Calculated properties

LAK on r2SCAN geometries gives an H atom (neighbours Ga at 1.66 Å (which has 3 O), Zn at 1.75 Å (3 O); nearest O at 2.65 and 2.68 Å) at an O vacancy holding one H (charge 0; as H on metal; the missing O was bonded to 1 In, 1 Ga and 2 Zn; nearest metals Ga at 1.9 Å, Zn at 2.0 Å, In at 2.2 Å, Zn at 2.7 Å and Ga at 3.5 Å) in a-InGaZnO4 (low density, 5.53 g/cc) (remark: not checked against measurements; a learned potential made the glass; it may ionize in a larger cell; this form is never the stable one in HSE06) an isotropic part of the ¹H hyperfine tensor of 33.1 MHz, an A_min(¹H) (hyperfine principal value of smallest magnitude) of 28.1 MHz, a ¹H hyperfine interaction along the principal axis of second-strongest coupling of 28.9 MHz and a principal hyperfine parameter Aii of ¹H (largest in magnitude) of 42.4 MHz.